Cl5Eu4H3 (space group P-42m)
functional: r2SCAN+U, with Eu²⁺ and U = 5 eV
lowest empty 4f level in r2SCAN+U: 11.1 eV
position of the highest occupied 4f level (r2SCAN+U): 0.8 eV

PbFCl-type BrEuF
functional: r2SCAN+U, with Eu²⁺ and U = 5 eV
lowest empty 4f level in r2SCAN+U: 12.5 eV
position of the highest occupied 4f level (r2SCAN+U): 1.8 eV